Within ωB97M-V//ωB97X-D3(BJ), gaseous Al(tBu)2 (name: bis(tert-butyl)aluminium) is found to have an adiabatic ionization energy of 5.73 eV.
gaseous S(O)H2 (name: dihydridooxosulfur) was studied in PBE0-D3(BJ)//ωB97X-D3(BJ) (remark: not checked against measurements), where its adiabatic ionization energy equals 9.92 eV, its adiabatic electron affinity (the anion is in loosely held pieces) equals 0.82 eV and its anion vertical detachment energy (the anion is in loosely held pieces) equals 3.05 eV.
Within r2SCAN-D4//ωB97X-D3(BJ), gaseous CFClI2 (name: chlorofluorodiiodomethane) (remark: not checked against measurements) is found to have an adiabatic ionization energy (the cation is rearranged) of 9.10 eV, a vertical electron affinity of 1.14 eV, an adiabatic electron affinity of 2.06 eV and an anion vertical detachment energy of 2.73 eV.
Within PBE0-D3(BJ)//ωB97X-D3(BJ), gaseous ZnEt(iBu) (name: ethyl(isobutyl)zinc) (remark: not checked against measurements) is found to have an adiabatic ionization energy of 7.79 eV.
gaseous CoMe2 (name: dimethylcobalt) was studied in PBE0-D3(BJ)//ωB97X-D3(BJ) (remark: not checked against measurements), where its adiabatic ionization energy equals 7.68 eV, its vertical electron affinity equals 0.93 eV, its adiabatic electron affinity equals 1.30 eV and its anion vertical detachment energy equals 1.21 eV.
gaseous AsCl(NHtBu) (name: (tert-butylamido)chloroarsenic) was studied in ωB97M-V//ωB97X-D3(BJ) (remark: not checked against measurements), where its adiabatic ionization energy equals 6.76 eV.
Within CCSD(T)//ωB97X-D3(BJ), gaseous ZnMe2 (name: dimethylzinc) (remark: not checked against measurements) is found to have an adiabatic ionization energy of 9.00 eV.
gaseous SiF(OtBu) (name: (tert-butoxo)fluorosilicon) was studied in ωB97M-V//ωB97X-D3(BJ) (remark: not checked against measurements), where its adiabatic ionization energy equals 9.12 eV.
Within r2SCAN-D4//ωB97X-D3(BJ), gaseous ZnCl2(AsH3) (name: (arsine)dichlorozinc) (remark: not checked against measurements; DFT may falsely share the charge between the ion's pieces) is found to have an adiabatic ionization energy (the cation is in loosely held pieces) of 9.36 eV.
Within ωB97M-V//ωB97X-D3(BJ), gaseous Rh(NMe2) (name: (dimethylamido)rhodium) (remark: not checked against measurements; a ground state's spin is unsure) is found to have an adiabatic ionization energy of 6.74 eV.
gaseous NbH2 (name: niobium dihydride) was studied in CCSD(T)//ωB97X-D3(BJ) (remark: not checked against measurements), where its adiabatic ionization energy (the cation is rearranged) equals 7.11 eV, its vertical electron affinity equals 0.89 eV, its adiabatic electron affinity equals 0.99 eV and its anion vertical detachment energy equals 1.03 eV.
gaseous PI3 (name: phosphorus triiodide) was studied in B2GP-PLYP-D3(BJ)//ωB97X-D3(BJ) (remark: not checked against measurements), where its adiabatic ionization energy equals 8.58 eV, its vertical electron affinity equals 1.10 eV, its adiabatic electron affinity equals 1.99 eV and its anion vertical detachment energy equals 2.95 eV.
Within B2GP-PLYP-D3(BJ)//ωB97X-D3(BJ), gaseous SMe (name: methanethiyl radical) is found to have an adiabatic ionization energy of 9.13 eV and an adiabatic electron affinity of 1.72 eV.
gaseous GeCl(NHMe2) (name: chloro(dimethylamine)germanium) was studied in ωB97M-V//ωB97X-D3(BJ) (remark: not checked against measurements), where its adiabatic ionization energy equals 6.00 eV.
gaseous Ru(CO)2(tBu-dad) (name: dicarbonyl(1,4-di-tert-butyl-1,4-diazabutadiene)ruthenium) was studied in ωB97M-V//ωB97X-D3(BJ) (remark: not checked against measurements; a ground state's spin is unsure), where its adiabatic ionization energy equals 5.59 eV.
Within ωB97M-V//ωB97X-D3(BJ), gaseous Fe(CO)2(NMe3) (name: dicarbonyl(trimethylamine)iron) (remark: not checked against measurements; spin-contaminated; a ground state's spin is unsure) is found to have an adiabatic ionization energy of 5.50 eV.